DFT results

Crystal & Case & Method & Remark & per-cell infrared absorption intensity for light polarized normal to the surface [km/mol] \\
\hline
hydroxylated α-cristobalite SiO2(101) (single silanols, 4.9 OH/nm²) & band of the antisymmetric Si-C stretch of CH3 bonded to Si (mixed with the rock of CH3 bonded to Si; skeletal bend at Si bonded to two C, N and O; one mode per cell) at the reacting site after the step O-H* + SiMe2(NMe2)2 → O-SiMe2(NMe2)* + HNMe2, computational cell 1.6 nm² in area & PBEsol & not checked against measurements; the product may have lower forms & 3.8 \\